Task: estimate the HISS result for an O vacancy with added NH near the interface of amorphous Al2O3 on ZnO(11-20) (distance from interface 1 into the amorphous Al2O3: 0.5 Å) (remark: one site in one model; a lower structure may be missing; not checked against measurements).
Answer: NH removal energy to a free NH radical with EF at the ZnO conduction-band minimum 4.84 eV

Task: estimate the HISS result for an O vacancy with added NH near the interface of SiO2 on relaxed Si0.25Ge0.75(001) (0.0 Å into the amorphous SiO2 from interface 1) (remark: one site in one model; the passivant doesn't stay bonded at the defect; its rebonding leaves an atom further out short of a bond; not checked against measurements).
Answer: binding energy with respect to a gas-phase NH radical, positive when bound, with charge q = -1 before and after 5.75 eV and binding energy with respect to a gas-phase NH radical, positive when bound, with charge q = -2 before and after 6.43 eV